DFT results

crystal & case & method & electron affinity χ [eV] \\
\hline
PbAt₂ & freestanding sheet, bilayer, one layer rotated by 180°, At directly above At & rev-vdW-DF2 & 4.09 \\
SiS2 & sheet, two layers, parallel, S over a deeper S & PBEsol+D3(BJ) & 5.00 \\